According to DFT-r2SCAN, the Li–C complex (Li<sub>i</sub>–C<sub>Si</sub>) in alpha-quartz O<sub>2</sub>Si (charge +1, atom: C with 4 O at 1.37 to 1.43 Å, part of the defect) has a Bader charge of C (ground state) of 2.29 e. At the r2SCAN on r2SCAN+rVV10 geometries level, a C atom (in C4CrO4; bonded to O and Cr; one of 2 alike) of reacted Cr(CO)6 (split into C4CrO4 (on Ru) and 2 × CO (on Ru)) on bare Ru(0001) (coverage 0.99 per nm²) (remark: other products may be lower) shows a Bader charge of C (ground state) of 0.93 e, a Bader charge of C (with the core hole, counting its charge) of 0.32 e and an adsorbate's gain of Bader electrons with the core hole (which overstates the charge transfer) of 0.93. At the r2SCAN on r2SCAN+rVV10 geometries level, a C atom (in C6H16HfN2; bonded to 2 H, N and C; C-N 1.45 Å, C-C 1.52 Å) of the adsorbed product of the step O-H* + O-Hf(NEtMe)3* → (O)2Hf(NEtMe)2* + HNEtMe (earlier: Hf(NEtMe)4 binds at O-H and loses NEtMe as HNEtMe) on surface-hydroxylated (0001) α-Al<sub>2</sub>O<sub>3</sub> (areal density of bridging OH = 15.3 nm⁻²) (coverage 0.73 per nm²) (remark: the product may have lower forms) shows a Bader charge of C (ground state) of 0.41 e, a Bader charge of C (with the core hole, counting its charge) of -0.72 e and an adsorbate's gain of Bader electrons with the core hole (which overstates the charge transfer) of 0.14.